According to r2SCAN, In incorporated on the Hf sublattice neighboring interstitial Cu (In_Hf–Cu_i) in monoclinic hafnia in P21/c (in the q = +2 charge state) has a Bader charge of O (one atom 3.1 Å from the defect's centre) of -1.33 e, a Bader charge of Hf (one atom 3.1 Å from the defect's centre) of 2.66 e, a Bader charge of O (one atom 3.3 Å from the defect's centre) of -1.34 e, a Bader charge of Hf (one atom 3.4 Å from the defect's centre) of 2.66 e, a Bader charge of O (one atom 3.6 Å from the defect's centre) of -1.36 e and a Bader charge of Hf (one atom 3.9 Å from the defect's centre) of 2.61 e.